First-principles data

Formula & Symmetry & Case & Theory & Remark & Result \\
\hline
Ga$_{3}$PAsSb & #156 & - & LAK & - & ΔH$_{f}$ -0.38 eV/atom \\
cubic PbHfO3 & Pm-3m & - & PBE+U & doubtful & harmonic average of the effective mass of holes over crystal directions 1.642 m_0 \\
SrBi$_{2}$ & #63 & - & PBEsol & doubtful & density of states within about 0.2 eV of the Fermi energy 0.394 states/eV per atom \\
willemite-II Si3N4 & I-43d & -1.5% biaxial strain in the (111) plane & SevenNet-0 (machine-learned potential) & - & ΔE vs. the undeformed cell 8.266 meV per atom; average in-plane normal stress (+ tensile, − compressive) -9.212 GPa \\